Calculated properties

WRu2Cu (Cmcm); TM (remark: doubtful: it includes the strain energy of another functional's geometry); formation energy from the elements 0.11 eV per atom
RuNiGaSi (Pmmm); HSE06; formation energy from the elements -0.47 eV per atom
Mg2AlGeP (P2_1/m); LDA (remark: doubtful: it includes the strain energy of another functional's geometry); formation energy from the elements -0.32 eV per atom
WAl (P4/nmm); RPA@r2SCAN (remark: doubtful: it includes the strain energy of another functional's geometry); formation energy from the elements -0.09 eV per atom
Ca2LaTaO6 (P2_1/c); GGA-PBEsol; formation energy from the elements -3.18 eV per atom
CuAgIn2S4 (I-4); HSE06; formation energy from the elements -0.60 eV per atom
TiNbGe (Ima2); MS0 (remark: doubtful: it includes the strain energy of another functional's geometry); formation energy from the elements -0.57 eV per atom
Hf3MoC4 (Pmmm); HSE06 (remark: doubtful: it includes the strain energy of another functional's geometry); formation energy from the elements -0.74 eV per atom
TaNb3Mo4 (Pmmm); PET-OMat-S (machine-learned potential); formation energy from the elements -0.11 eV per atom
Sr4MgTe5 (R-3m); GAM; formation energy from the elements -1.13 eV per atom
LaAg3Ga (Cm); r2SCAN+SOC (remark: doubtful: it relaxed to a cell whose proportions differ from the given one's by over 8%); formation energy from the elements -0.29 eV per atom
WMoSi (Pmmn); r²SCAN; formation energy from the elements -0.20 eV per atom
HgZn4Te5 (P3m1); MACE-MPA-0 (machine-learned potential); formation energy from the elements -0.42 eV per atom
InAlO3 (R3m); r²SCAN; formation energy from the elements -2.58 eV per atom
ScLiS2 (R-3m); r2SCAN+D3(BJ) (remark: doubtful: it includes the strain energy of another functional's geometry); formation energy from the elements -1.90 eV per atom
GeCl4 (I-42m); SCAN+rVV10; formation energy from the elements -1.11 eV per atom